Computed values

Within DFT (r2SCAN), hydrogen in an interstitial position (H<sub>i</sub>) in monoclinic zirconium dioxide (charge +1, C1 symmetry, atom: the defect's H, with 1 O and 1 Zr as neighbours) is found to have an O-H-Zr angle of 68 deg, a d(H···O) to the closest acceptor that O–H points towards of 1.95 angstrom, an O···O distance to the nearest acceptor that the O–H bond points toward of 2.62 angstrom and an O–H···O bond angle for the closest acceptor that O–H points towards of 124 deg.
Within DFT (r2SCAN), a hydrogen–silicon defect pair (H<sub>i</sub>–Si<sub>Hf</sub>) in ordered Hf<sub>0.5</sub>Zr<sub>0.5</sub>O<sub>2</sub> (space group Pc, no. 7) (polar orthorhombic phase, Hf and Zr in alternate (001) planes, charge +1, C1 symmetry, atom: the defect's H, with 1 O and 1 Zr as neighbours) (remark: the structure may be metastable in r2SCAN) is found to have an O-H-Zr angle of 136 deg, a d(H···O) to the closest acceptor that O–H points towards of 1.89 angstrom, an O···O distance to the nearest acceptor that the O–H bond points toward of 2.71 angstrom and an O–H···O bond angle for the closest acceptor that O–H points towards of 140 deg.